compound & space group & theory & remark & ΔH$_{mix}$ relative to Y$_{2}$PCl$_{3}$ (P4/mmm) and Y$_{2}$PBr$_{3}$ (P4/mmm) [meV/atom] \\
\hline
Y$_{2}$PBr$_{2}$Cl & P4/mmm & PBE & doubtful: it includes the strain energy of another functional's geometry & -16.44 \\